Simulation summary

Crystal, Space group, Case, Functional, Result, experimental value
TiMo2SnS8, C2/m, +2.25% uniaxial strain along [100], PBEsol, unit cell dimension a 11.70 angstrom; cell length b 6.439 angstrom; c-axis lattice parameter 7.381 angstrom; crystal density 4.295 g/cm^3; mean NN distance 2.419 angstrom; smallest first-neighbour distance of molybdenum 2.396 angstrom, -
SiO2, Pna21, uniaxial [001] strain of -1.5%, GLLB-SC, computed E_gap 9.9 eV, unstrained SiO2 (amorphous): band gap = 9.3 eV (photoconductivity)